Simulation summary

## the gas-phase reaction CoCp2 + SiH(NH2)3 → CoHCp + Si(NH2)3(cyclo[CHCHCHCHCH]), second reactant: a molecular model of a hydride on nitride; surface modeled: silicon nitride
r2SCAN-D4//ωB97X-D3(BJ) results
remark: not checked against measurements; the saddle lies below the separated products; another of the model's groups binds in the highest saddle, which may lie too low
activation enthalpy ΔH‡ at 298 K (quartet pathway, relative to isolated reactants): 127.9 kJ/mol

## HfO2 (Pca2₁), (111) thin film, -1% epitaxial strain, lowest unconstrained path found for ferroelectric switching of 32 f.u.
PBEsol results
remark: not checked against measurements
polarisation switching barrier: 38.9 meV per formula unit

## gas-phase dissociation InMe3(py) → InMe2(py) + CH3, py: pyridine
ωB97M-V//ωB97X-D3(BJ) results
remark: not checked against measurements
dissociation energy at 0 K: 2.86 eV

## [In(C3H4N2)(H2O)5]³⁺(aq), octahedral, singlet, ligand bound by 1 ring N, protonated at ring N; ligand, in any protonation state: imidazole
B3LYP-D4/C-PCM with 12 explicit outer waters results
mean indium–ring nitrogen bond length: 2.189 angstrom
mean bond length ⟨In–O_w⟩: 2.213 angstrom
number of solute–outer water hydrogen bonds with the solute as donor: 11
number of solute–outer water hydrogen bonds with the solute as acceptor: 2

## a single Ru adatom on Ir(111)
PBEsol results
remark: the same calculation in r2SCAN+rVV10 missed its lab check on barriers; functionals disagree on its spin
adatom migration barrier for hopping in the most favorable direction: 0.354 eV

## substitutional nitrogen impurity (N_O) in amorphous In-Ga-Zn-O of composition In:Ga:Zn = 2:1:2, site-averaged, E_F at the CBM, relative to ½N2 and ½O2
DD-PBE0 results
remark: a learned potential made the glass; not checked against measurements, and a related check on crystals missed
E_form, charge state +1: 5.67 eV
E_form, charge state -1: 3.62 eV

## gaseous ZrH, name: zirconium monohydride
ωB97M-V//ωB97X-D3(BJ) results
remark: a ground state's spin is unsure
2S+1 (ground state): 4

## short-circuited Cu(111)/wurtzite Al0.75Sc0.25N(0001)/Cu(111) capacitor, 8-cation-layer monodomain film, minority cations ordered in zigzag chains, sharp interfaces, fcc Cu electrodes strained to the film lattice, layer index increasing in the direction of the polarization
r2SCAN+rVV10 results
remark: not checked against measurements
Fermi-level density of states of cation layer 7: 0.0076 per eV per cation
Fermi-level density of states of cation layer 8: 0.034 per eV per cation